First-principles data

Ti2IrRh5 in I4/mmm; r²SCAN; DOS within ~0.2 eV of EF 0.857 states/eV per atom